tetragonal NbTe₄ (space group P4/mcc), (1 1 0) face / r2SCAN+rVV10 / electron work function: 4.00 eV
hexagonal Lu₂Ni₁₇ (space group P6₃/mmc) / DFT-r2SCAN / G: 87 GPa / modulus of elasticity: 224 GPa
monoclinic HI₅Mo₃O (space group C2/c), (1 0 0) face / DFT-r2SCAN (remark: may be polar) / surface formation energy: 0.42 J/m2
Mg2Ru4Al3 (space group I4/mmm) / DFT-r2SCAN / volume: 14.6 A^3/atom
triclinic Li₃MgO₅Ta (space group P-1) / DFT-PBEsol / bulk modulus K: 101 GPa
hexagonal BaMo₃N₆ (space group P-62m), (11-23) face / DFT-r2SCAN (remark: perhaps lowered by a distortion) / surface formation energy: 0.42 J/m2
V3Te2 (space group I4/mmm) / r2SCAN+rVV10 / net magnetic moment μ: 0.17 Bohr magnetons per atom
orthorhombic Ge₂Nb (space group Cccm) / DFT-r2SCAN / G: 93 GPa / modulus of elasticity: 232 GPa
tetragonal AlN₂Y (space group I-42d) / DFT-r2SCAN / enthalpy of formation: -1.54 eV/atom
monoclinic O₇Sb₂V₂ (space group P2₁/c) / r2SCAN+U / G: 27 GPa / modulus of elasticity: 67 GPa
triclinic AgF₆Sn (space group P-1), start: r²SCAN / DFT (r2SCAN) / energy gap E_g of the r²SCAN calculation used as input to G₀W₀: 1.02 eV
Heusler Co₂SiV / DFT-r2SCAN / G: 110 GPa / modulus of elasticity: 287 GPa